We ran PBE0-D3(BJ)//ωB97X-D3(BJ) on the gas-phase ligand exchange Ru(Me-amd)2(CO)2 + SiH2Cl2 → Ru(Me-amd)Cl(CO)2 + SiH2ClN(C(CH3)(NCH3))(CH3) (Me-amd: N,N'-dimethylacetamidinate) (remark: not checked against measurements; the saddle lies below the separated products) and found that its enthalpy of the singlet transition state relative to the separated reactants at 298 K is 9.1 kJ mol⁻¹.
We ran RPBE on Tl at the Σ5 (310)[001] symmetric tilt grain boundary in fcc Au (one solute atom per 0.54 nm²) (remark: the same calculation in r2SCAN missed its lab check) and found that its solute binding energy at the most stable site relative to a substitutional site in bulk Au, negative if bound is -0.72 eV.
We ran HSE06 on Fe on Si's site in diamond cubic Si (space group Fd-3m) (charge 0, spin 2, about Cs symmetry, nucleus: Si with 3 Si at 2.33 to 2.37 Å and 1 Fe at 2.39 Å, 2.39 Å from the atom with the most spin, mean of 2 alike) (remark: the isotropic part lacks core polarization) and found that its weakest principal silicon-29 hyperfine coupling is -2.43 MHz, its ²⁹Si principal hyperfine coupling constant (intermediate in magnitude) is -3.10 MHz and its ²⁹Si HF tensor principal value A_ii (largest in magnitude) is -9.64 MHz.
We ran r²SCAN on an O atom (bonded to 2 In, 1 Ga and 1 Zn at 1.93 to 2.47 Å) in a-InGaZnO (In:Ga:Zn = 3:1:2) (no defects, quench #4) (remark: such values missed their lab check; a learned potential made the glass) and found that its ¹⁷O quadrupole coupling C_Q (eQV_zz/h) is 1.86 MHz and its quadrupolar asymmetry is 0.65.
When the gas-phase dissociative electron attachment e⁻ + PEt2 → PEt + C2H5⁻ is calculated with PBE0-D3(BJ)//ωB97X-D3(BJ) (remark: not checked against measurements), the thermodynamic threshold (T = 0 K) is 3.13 eV.
We ran CCSD(T)//PBE0-D3(BJ) on the gas-phase reaction AsH2(iPr) → AsH2 + iPr and found that its ΔH_diss(298 K) of the bond is 247.9 kJ mol⁻¹.
When C₂H₄ on the (111) surface of iridium precovered with 7.8 CH species per nm² (surface cell area 1.03 nm²) is calculated with r²SCAN+rVV10//rev-vdW-DF2 (remark: the same calculation in rev-vdW-DF2 missed its lab check on clean surfaces), the ΔE_ads (negative for stable adsorption) is -1.21 eV and the ΔΔE_ads vs. clean surface (positive = weaker binding) is 0.39 eV.
When the gas-phase reaction WF4 + NH3 → WF3(NH2) + HF is calculated with transition-state theory on r²SCAN-D4//PBE0-D3(BJ) (remark: not checked against measurements; the saddle lies below the separated products; the program warned about an electronic state; the barrier from the reactants' complex may be much higher), the log10 k_eff (s⁻¹) per molecule at 100 Pa co-reactant pressure and 200 °C is -2.3, the log10 k_eff (s⁻¹) per molecule at 100 Pa co-reactant pressure and 300 °C is -1.4 and the log10 k_eff (s⁻¹) per molecule at 100 Pa co-reactant pressure and 400 °C is -0.7.
We ran CCSD(T)//ωB97X-D3(BJ) on the gas-phase dissociative electron attachment e⁻ + VH2 → VH⁻ + H (remark: not checked against measurements) and found that its thermodynamic threshold (T = 0 K) is 1.85 eV.
We ran r²SCAN+rVV10//rev-vdW-DF2 on adsorbed SiH₃Cl on Si-terminated CoSi₂(111) (remark: the same calculation in rev-vdW-DF2 missed its lab check) and found that its ΔE_ads (negative for stable adsorption) is -0.29 eV and its formation energy relative to SiH₄(g), HCl(g) and H₂(g) is -1.08 eV.
When one CO molecule in amorphous carbon-doped silicon oxide (SiCOH) with a methyl/Si molar ratio of two thirds (represented by Si₂₇C₁₈O₄₅H₅₄) (lowest-energy solute site in one amorphous cell, centred 2.84 Å from the nearest atom of the solute-free host, minimum solute–host separation r(O–H) = 2.72 Å) is calculated with r²SCAN+rVV10 (remark: not checked against measurements; the glass is a bond-switching model), the incorporation energy E_inc (free-gas reference, negative means bound) is -0.28 eV and the zero-point vibrational energy (ZPVE) correction to the solution energy is 0.03 eV.
We ran B2GP-PLYP-D3(BJ)//ωB97X-D3(BJ) on gaseous GaCl3(NCMe) (name: (acetonitrile)trichlorogallium) (remark: not checked against measurements) and found that its vertical ionisation energy (VIE) is 10.56 eV, its adiabatic ionization energy (AIE) is 9.89 eV, its adiabatic electron affinity EA_ad (anion fragments into a weakly bound complex) is 1.43 eV and its anion VDE (anion is a weakly bound complex of fragments) is 3.68 eV.
When a C atom (in C5H7O2; bonded to 3 H and C; one of 2 alike) of reacted acetylacetone (enol) (split into C5H7O2 (on Mg) and H (on O)) on bare MgO(100) (coverage 0.71 per nm²) is calculated with r²SCAN ΔSCF on r²SCAN+rVV10 geometries (remark: not checked against measurements; other products may be lower), the ΔBE(C 1s) vs. C bonded to 3 H and C in Hacac(g) (heavy neighbor at 1.49 Å) is -1.68 eV, the initial-state part of the C 1s shift (relative to C bonded to 3 H and C in gaseous Hacac, 1.49 Å from its heavy neighbour) is -0.76 eV and the final-state (screening) part of the C 1s shift (relative to C bonded to 3 H and C in gaseous Hacac, 1.49 Å from its heavy neighbour) is -0.92 eV.
We ran ωB97M-V//ωB97X-D3(BJ) on the gas-phase dissociative ionization e⁻ + LuBr3 → LuBr2⁺ + Br + 2 e⁻ (remark: not checked against measurements) and found that its thermodynamic threshold (T = 0 K) is 11.40 eV.
When the etch reaction HfF4(s) + 3 HBr(g) → HfFBr3(g) + 3 HF(g) of bulk HfF₄ crystal (space group C2/c) is calculated with rev-vdW-DF2//r²SCAN+rVV10 (remark: only r2SCAN+rVV10 has a lab check's verdict), the overall reaction energy, normalized per atom removed is 2.64 eV.
We ran LAK on r²SCAN geometries on an O atom (bonded to 2 In, 1 Ga and 1 Zn; 3.52 Å from the defect) at an O vacancy (charge 0; the missing O was bonded to 2 In, 1 Ga and 1 Zn; nearest metals In at 1.7 Å, Zn at 1.9 Å, In at 2.5 Å, Ga at 2.6 Å and Zn at 3.5 Å) in a-InGaZnO (In:Ga:Zn = 4:2:3) (remark: such values missed their lab check; a learned potential made the glass; it may ionize in a larger cell) and found that its ¹⁷O quadrupole coupling C_Q (eQV_zz/h) is -1.39 MHz.